Simulation summary

wet-etch step in which aqueous H2F3⁻ breaks the Si-O bond of the SiO2 cluster model Si(OH)3-OSi(OH)3, with 3 extra explicit water molecules and 1 M etchant, via an associative route by ωB97M-V/C-PCM//B3LYP-D4 (remark: this method missed its lab check; the change with temperature is unreliable) -> log10 of the Eyring rate constant per bond (s⁻¹) at 80 °C and 1 M etchant 5.2
the aqueous cleavage of the Si-C bond of SiF3-CH3 (a cluster model of a low-k organosilicate) by HF2⁻, 6 further explicit waters, etchant at 1 mol/L, associative path by ωB97M-V/C-PCM//B3LYP-D4 (remark: this method missed its lab check; the change with temperature is unreliable) -> log10 of the Eyring rate constant per bond (s⁻¹) at 80 °C and 1 M etchant -6.0
Si-N cleavage reaction in silicon nitride wet etching by aqueous HF2⁻ (model cluster Si(OH)F2-NHSiH3), with 3 extra explicit water molecules and 1 M etchant, via an associative route by DLPNO-CCSD(T)/CBS//B3LYP-D4 plus ωB97M-V/SMD solvation (remark: this method missed its lab check; the change with temperature is unreliable; ωB97M-V's Si-N barriers are far below those from measured etch rates) -> log10 of the Eyring rate constant per bond (s⁻¹) at 80 °C and 1 M etchant 7.6
aqueous reaction Si(NHSiH3)2(OH)-NHSiH3 + F⁻ (Si–N cleavage, SiN_x cluster model), with 3 extra explicit water molecules and 1 M etchant, via an associative route by r²SCAN-D4/SMD//B3LYP-D4 (remark: this method missed its lab check; the change with temperature is unreliable; ωB97M-V's Si-N barriers are far below those from measured etch rates) -> log10 of the Eyring rate constant per bond (s⁻¹) at 80 °C and 1 M etchant 3.0
aqueous-phase scission of the silicon–oxygen bond in SiF3-OSi(OSiH3)3 (a molecular model for SiO2) by HF, with 3 extra explicit water molecules and 1 M etchant, via an associative route by r²SCAN-D4/SMD//B3LYP-D4 (remark: this method missed its lab check; the change with temperature is unreliable) -> log10 of the Eyring rate constant per bond (s⁻¹) at 80 °C and 1 M etchant 7.5
neutral Si–O bond hydrolysis in SiF3–OSiH3 (SiO2 cluster model) in water, associative reaction in pure water with 3 more waters included explicitly by PBE0-D3(BJ)/SMD//B3LYP-D4 (remark: this method missed its lab check; the change with temperature is unreliable) -> log10 of the per-bond transition state theory rate in s⁻¹ at 80 °C in pure H2O 7.0, log10 of the per-bond transition state theory rate in s⁻¹ at 160 °C in pure H2O 6.7
the aqueous cleavage of the Si-Si bond of Si(OH)3-SiH3 (a cluster model of silicon) by HF, 6 further explicit waters, etchant at 1 mol/L, associative path by r²SCAN-D4/SMD//B3LYP-D4 (remark: this method missed its lab check; the change with temperature is unreliable) -> log10 of the Eyring rate constant per bond (s⁻¹) at 80 °C and 1 M etchant 1.1
aqueous cleavage of the Si-F bond of Si(OH)3-F by water (helped by NH4⁺), with 3 extra explicit water molecules and 1 M etchant, via an associative route by LC-ωPBE-D3(BJ)/SMD//B3LYP-D4 (remark: this method missed its lab check; the change with temperature is unreliable) -> log10 of the Eyring rate constant per bond (s⁻¹) at 80 °C and 1 M etchant 0.1
F⁻-induced scission of the Al–O bond of Al(OH)2(H2O)-OSi(OH)3 (a model cluster for Al silicate) in water, explicit solvation by 3 further H2O, 1 mol dm⁻³ etchant, mechanism in which the metal first coordinates the new ligand by r²SCAN-D4/SMD//B3LYP-D4 (remark: this method missed its lab check; the change with temperature is unreliable; the metal has fewer neighbors than in many solids, so may react far more easily than its film; the metal may hold too few waters; ωB97M-V's barriers on metals are below measured ones; forms with a further bridge, which can be much lower, were left out) -> log10 of the Eyring rate constant per bond (s⁻¹) at 80 °C and 1 M etchant 4.6
Si-N cleavage reaction in silicon nitride wet etching by aqueous H2F3⁻ (model cluster Si(NHSiH3)2F-NHSiH3), with 3 extra explicit water molecules and 1 M etchant, via an associative route by PBE0-D3(BJ)/SMD//B3LYP-D4 (remark: this method missed its lab check; the change with temperature is unreliable; ωB97M-V's Si-N barriers are far below those from measured etch rates) -> log10 of the Eyring rate constant per bond (s⁻¹) at 80 °C and 1 M etchant 3.9
Si-F bond breaking in Si(OH)3-F (etchant: H3PO4, solvent: water), with 3 extra explicit water molecules and 1 M etchant, via an associative route by r²SCAN-D4/SMD//B3LYP-D4 (remark: this method missed its lab check; the change with temperature is unreliable) -> log10 of the Eyring rate constant per bond (s⁻¹) at 80 °C and 1 M etchant 2.5, log10 of the Eyring rate constant per bond (s⁻¹) at 160 °C and 1 M etchant 2.3
aqueous-phase scission of the silicon–nitrogen bond in Si(OH)3-NHCH3 (a molecular model for SiCN) by HF, with 3 extra explicit water molecules and 1 M etchant, via an associative route by LC-ωPBE-D3(BJ)/SMD//B3LYP-D4 (remark: this method missed its lab check; the change with temperature is unreliable; ωB97M-V's Si-N barriers are far below those from measured etch rates) -> log10 of the Eyring rate constant per bond (s⁻¹) at 80 °C and 1 M etchant 8.9
the aqueous cleavage of the Si-N bond of SiF-NH at a corner of the cage Si4(NH)6, whose other corners bear H (a cluster model of silicon nitride) by HF with H3O⁺, 3 further explicit waters, etchant at 1 mol/L, its parts already together, associative path by ωB97M-V/C-PCM//B3LYP-D4 (remark: this method missed its lab check; the change with temperature is unreliable; ωB97M-V's Si-N barriers are far below those from measured etch rates) -> log10 of the per-bond transition state theory rate in s⁻¹ at 80 °C with 1 M preformed etchant complex 10.6
Si-N cleavage reaction in silicon nitride wet etching by aqueous NH2O⁻ (model cluster Si(NH2)3-N(SiH3)2), with 3 extra explicit water molecules and 1 M etchant, via an associative route by ωB97M-V/C-PCM//B3LYP-D4 (remark: this method missed its lab check; the change with temperature is unreliable; ωB97M-V's Si-N barriers are far below those from measured etch rates) -> log10 of the Eyring rate constant per bond (s⁻¹) at 80 °C and 1 M etchant -3.9
breaking of the germanium–germanium bond in Ge(SiH3)2(OH)-GeH3 (a molecular model of SiGe) by the HF2⁻ ion in water, explicit solvation by 3 extra waters, 1 molar etchant, direct channel, not via an adduct by LC-ωPBE-D3(BJ)/SMD//B3LYP-D4 (remark: this method missed its lab check; the change with temperature is unreliable; ωB97M-V's barriers for Ge and SiGe are far above those from measured etch rates) -> log10 of the Eyring rate constant per bond (s⁻¹) at 80 °C and 1 M etchant -11.8
the aqueous cleavage of the Si-O bond of Si(OSiH3)2(CH3)-OSiH3 (a cluster model of a low-k organosilicate) by water, 3 further explicit waters, in pure water, associative path by DLPNO-CCSD(T)/CBS//B3LYP-D4 plus ωB97M-V/SMD solvation (remark: this method missed its lab check; the change with temperature is unreliable) -> log10 of the per-bond transition state theory rate in s⁻¹ at 80 °C in pure H2O -7.8, log10 of the per-bond transition state theory rate in s⁻¹ at 160 °C in pure H2O -5.9